Within rev-vdW-DF2, the dissociation of adsorbed ScI$_{3}$ into adsorbed ScI$_{2}$ and I on Al/Sc-terminated Al$_{3}$Sc(111) with 16.4 preadsorbed Al atoms per nm² (A = 1.16 nm²) (remark: the barrier may be too high, as the path starts above the reactants' lowest state; the saddle has no imaginary mode on a rigid slab; the surface itself rearranges; the saddle is mainly another motion than the bond's breaking) is found to have a TS Sc···I distance (bond cleavage) of 4.75 Å and a ZPVE correction to the forward barrier height of 0.00 eV.